Formula & Symmetry & Theory & Result \\
\hline
V$_{4}$YCa$_{3}$O$_{12}$ & Pm & r2SCAN+U & elastic tensor component C$_{44}$ 123 GPa; elastic tensor component C$_{55}$ 116 GPa; elastic tensor component C$_{66}$ 96.2 GPa; elastic tensor component C$_{15}$ 5.6 GPa; elastic tensor component C$_{25}$ 0.1 GPa; elastic tensor component C$_{35}$ 1.8 GPa \\
ThOSe (thorium oxyselenide) & P4/nmm & r2SCAN & elastic tensor component C$_{11}$ 223 GPa; elastic tensor component C$_{12}$ 92.3 GPa; elastic tensor component C$_{13}$ 91.2 GPa; elastic tensor component C$_{33}$ 150 GPa; elastic tensor component C$_{44}$ 68.6 GPa; elastic tensor component C$_{66}$ 85.2 GPa \\
Ga$_{8}$RhMg$_{2}$ & P4/mmm & r2SCAN & elastic tensor component C$_{11}$ 108 GPa; elastic tensor component C$_{12}$ 40.9 GPa; elastic tensor component C$_{13}$ 61.3 GPa; elastic tensor component C$_{33}$ 93.7 GPa; elastic tensor component C$_{44}$ 21.4 GPa; elastic tensor component C$_{66}$ 13.2 GPa \\
Ca2MnNbO6 & P21/c & r2SCAN+U & elastic tensor component C$_{44}$ 105 GPa; elastic tensor component C$_{55}$ 93.4 GPa; elastic tensor component C$_{66}$ -92.8 GPa; elastic tensor component C$_{15}$ -9.9 GPa; elastic tensor component C$_{25}$ 4.4 GPa; elastic tensor component C$_{35}$ -9.8 GPa \\
TiLa$_{3}$As$_{5}$ & P6$_{3}$/mcm & r2SCAN & elastic tensor component C$_{11}$ 125 GPa; elastic tensor component C$_{12}$ 51.7 GPa; elastic tensor component C$_{13}$ 46.0 GPa; elastic tensor component C$_{33}$ 123 GPa; elastic tensor component C$_{44}$ 45.9 GPa \\
K2Mg(SO4)2·6H2O & P21/c & r2SCAN & elastic tensor component C$_{46}$ -0.1 GPa \\
SnBaOS & Pbcm & r2SCAN+rVV10 & elastic tensor component C$_{44}$ 22.3 GPa; elastic tensor component C$_{55}$ 2.7 GPa; elastic tensor component C$_{66}$ 12.0 GPa \\
Cr2 Nd1 Si2 & I4/mmm & r2SCAN & elastic tensor component C$_{11}$ 158 GPa; elastic tensor component C$_{12}$ 67.6 GPa; elastic tensor component C$_{13}$ 55.8 GPa; elastic tensor component C$_{33}$ 200 GPa; elastic tensor component C$_{44}$ 90.1 GPa; elastic tensor component C$_{66}$ 73.8 GPa \\